Computed values

[RPBE] an N dangling bond (backed by two Si) near the interface of Si3N4 on the polar faces of Al0.25Ga0.75N, 5.5 Å into the amorphous Si3N4 from interface 1, the metal face, (0001), of Al0.25Ga0.75N against Si3N4, total charge 0, reaction: N• + H2 → N-H + H (remark: one path at one site in one model; the released atom ends up bonded, not free; the start is hardly a minimum; not checked against measurements): energy change from the isolated neutral dangling bond and gaseous H2 to the initial state = 1.48 eV
[LC-ωPBE] SiO2 on Si0.75Ge0.25(110) strained to Si, Si dangling bond (backed by three Si, a centre of the Pb family) near the interface, 0.7 Å into the Si0.75Ge0.25 from interface 2, total charge 0, reaction: Si• + H2 → Si-H + H (remark: one path at one site in one model; the released atom ends up bonded, not free; the same calculation in HSE06 missed its lab check): energy change from the isolated neutral dangling bond and gaseous H2 to the initial state = 0.50 eV, saddle-point energy relative to the neutral dangling bond and H2 at infinite separation = 1.58 eV, energy of the final state with respect to the neutral dangling bond plus free H2 = 1.07 eV, E(separated products) − E(separated reactants) = 1.03 eV
[r2SCAN+rVV10] Si dangling bond with three C back bonds near the interface of SiO2 on 4H-SiC{0001} polar faces, 0.8 Å into the 4H-SiC from interface 1, the Si face, (0001), of 4H-SiC against SiO2, total charge 0, reaction: Si• + H2 → Si-H + H (remark: one path at one site in one model; the released atom ends up bonded, not free; the same calculation in HSE06 missed its lab check): energy change from the isolated neutral dangling bond and gaseous H2 to the initial state = -0.05 eV, saddle-point energy relative to the neutral dangling bond and H2 at infinite separation = 0.82 eV, energy of the final state with respect to the neutral dangling bond plus free H2 = -1.24 eV, E(separated products) − E(separated reactants) = 1.00 eV
[HISS] a Si dangling bond (backed by two Si and one O) near the interface of HfO2/SiO2 on Si(001), 0.6 Å into the Si from interface 1, the upper (001) face of Si against SiO2, total charge 0, reaction: Si• + H2 → Si-H + H (remark: one path at one site in one model; the released atom ends up bonded, not free; the same calculation in HSE06 missed its lab check): energy change from the isolated neutral dangling bond and gaseous H2 to the initial state = -0.24 eV, saddle-point energy relative to the neutral dangling bond and H2 at infinite separation = 1.13 eV, energy of the final state with respect to the neutral dangling bond plus free H2 = 0.27 eV, E(separated products) − E(separated reactants) = 0.93 eV
[r2SCAN+rVV10] SiO2 on Si(001), model 4, Si dangling bond (backed by three Si, a centre of the Pb family) near the interface, 1.3 Å into the Si from interface 1, total charge 0, reaction: Si• + H2 → Si-H + H (remark: one path at one site in one model; the released atom ends up bonded, not free; the same calculation in HSE06 missed its lab check): energy change from the isolated neutral dangling bond and gaseous H2 to the initial state = 0.31 eV, saddle-point energy relative to the neutral dangling bond and H2 at infinite separation = 0.83 eV, energy of the final state with respect to the neutral dangling bond plus free H2 = 0.44 eV, E(separated products) − E(separated reactants) = 1.20 eV
[DFT-r2SCAN] near-interface N dangling bond back-bonded to three Ga for SiO2 on polar Al0.25Ga0.75N faces, 0.9 Å into the Al0.25Ga0.75N from interface 2, the N face, (000-1), of Al0.25Ga0.75N against SiO2, total charge 0, reaction: N• + H2 → N-H + H (remark: one path at one site in one model; not checked against measurements): energy change from the isolated neutral dangling bond and gaseous H2 to the initial state = -0.04 eV, energy of the final state with respect to the neutral dangling bond plus free H2 = -0.35 eV, E(separated products) − E(separated reactants) = -0.23 eV